Calculated properties

La2FeTiO6 (P4/mmm), on the lattice of La2FeAlO6 by PBE (remark: doubtful) -> density of states within about 0.2 eV of the Fermi level 0.371 states/eV per atom, spin polarisation near the Fermi level -26.49 %, largest spin moment on one atom 2.205 μB
anatase HfO2 by LDA (remark: doubtful: it includes the strain energy of another functional's geometry) -> formation energy -3.91 eV per atom [observed: HfO2 (monoclinic, P21/c): formation enthalpy = -1144.7 kJ/mol, or -3.9547 eV/atom (298 K)]